[r2SCAN] (1-10) MgGeV2O8 surface (space group P1, no. 1): surface formation energy = 0.71 J m⁻²
[r2SCAN] (10-1) Zr4CuAl7 surface (space group P2/m, no. 10): surface formation energy = 1.78 J m⁻²
[r2SCAN+rVV10] (001) LiMgMnIn13GaAs16 surface (space group P1, no. 1): surface formation energy = 0.71 J m⁻²
[PBEsol] (112) ordered Hf0.5Zr0.5Fe2Si surface (space group P4/mmm, no. 123), spin-restricted: surface formation energy = 2.44 J m⁻²
[r2SCAN+rVV10] (0001) ordered InTe0.5Se0.5 surface (space group P-6m2, no. 187): surface formation energy = 0.13 J m⁻²
[r2SCAN+rVV10] (021) Pr3RhTe4 surface (space group Cc, no. 9): surface formation energy = 0.80 J m⁻²
[r2SCAN] (01-15) Ca2BiTaO6 surface (space group R3, no. 146): surface formation energy = 0.97 J m⁻²
[r2SCAN+rVV10] (20-21) ordered Ga0.2Al0.8N surface (space group P63mc, no. 186) (remark: may be polar): surface formation energy = 2.68 J m⁻²
[r2SCAN+U] (01-15) LiNbO3-type NiTiO3 surface: surface formation energy = 1.59 J m⁻²
[r2SCAN] (11-20) Ti2CuAl3 surface (space group R-3m, no. 166): surface formation energy = 1.89 J m⁻²
[r2SCAN] (010) TiInB surface (space group Cmcm, no. 63): surface formation energy = 0.29 J m⁻²
[r2SCAN] Mg6Ni13Rh3Si7 (space group R3m), (01-15) surface, no spin: surface formation energy = 1.97 J m⁻²
[r2SCAN+rVV10] (100) Mg2Sn3Se5S3 surface (space group P213, no. 198): surface formation energy = 0.36 J m⁻²
[r2SCAN] (310) Zr2WRu5B2 surface (space group P4/mbm, no. 127): surface formation energy = 3.10 J m⁻²
[r2SCAN] Zn9In(CN2)10 (space group P1), (1-10) surface: surface formation energy = 0.39 J m⁻²
[r2SCAN] BaIr2P4 (space group I4/mmm), (110) surface: surface formation energy = 0.59 J m⁻²
[r2SCAN+U+rVV10] MoO3 (space group P21/c), (10-2) surface: surface formation energy = 0.51 J m⁻²
[r2SCAN] PdAlF5 (space group C2/c), (001) surface (remark: may be polar): surface formation energy = 0.84 J m⁻²
[r2SCAN] (010) orthorhombic YF3 surface: surface formation energy = 0.65 J m⁻²
[r2SCAN] (0001) Zr2Al3C4 surface (space group P63/mmc, no. 194): surface formation energy = 1.71 J m⁻²
[r2SCAN] (11-20) Na12Li3CuMg4Mo12O48 surface (space group R-3, no. 148): surface formation energy = 0.56 J m⁻²
[PBEsol] (10-17) Zr3N4 surface (space group R3m, no. 160): surface formation energy = 1.41 J m⁻²
[r2SCAN+rVV10] OsAlSb (space group Cmce), (201) surface: surface formation energy = 1.23 J m⁻²
[r2SCAN] (101) LiTl11Pa4F32 surface (space group Imm2, no. 44): surface formation energy = 0.14 J m⁻²
[r2SCAN] (101) ordered Hf0.5Zr0.5O2 surface (space group I-4m2, no. 119): surface formation energy = 1.05 J m⁻²
[r2SCAN] HgZn2Si3As6 (space group Fdd2), (011) surface: surface formation energy = 0.78 J m⁻²
[r2SCAN+U] (-111) γ-Cu2V2O7 surface: surface formation energy = 0.56 J m⁻²
[r2SCAN] (12-32) NdCuO3 surface (space group R-3c, no. 167): surface formation energy = 1.45 J m⁻²
[r2SCAN+rVV10] (001) Bi4Cu8O4S7 surface (space group I-4m2, no. 119): surface formation energy = 0.65 J m⁻²
[r2SCAN] LaCu4Al (space group Cmmm), (100) surface: surface formation energy = 1.40 J m⁻²
[r2SCAN] LuHf2Pt3Sn2Bi (space group I-4m2), (103) surface (remark: may be polar): surface formation energy = 1.57 J m⁻²
[r2SCAN] (100) PbNb8O21 surface (space group P2/c, no. 13), alternative termination: surface formation energy = 0.94 J m⁻²